Within r2SCAN+rVV10 on rev-vdW-DF2 geometries, an ordered monolayer of the carboxylic acid C13H26O2 (R-COOH → RCOO* + H*, R = dodecyl, H* on a surface anion) on bare rutile SnO2(110) (4.66 molecules per nm², 2 per cell) (remark: this kind of calculation missed its lab check; sensitive to the slab's thickness; such changes were mostly too negative; not every molecule is bonded to the surface; protons moved, so the layer isn't quite the equation's product) is found to have a ΔΦ (vacuum level shift, no band bending) of -2.19 eV. Within r2SCAN+rVV10 on rev-vdW-DF2 geometries, an ordered monolayer of the phosphonic acid C12H27O3P (R-PO(OH)2 → RPO3* + H2, R = dodecyl) on bare (111)-oriented iridium surface (3.93 molecules per nm², 1 per cell) (remark: this kind of calculation missed its lab check; such changes were mostly too negative) is found to have a work function change upon coating of -1.61 eV.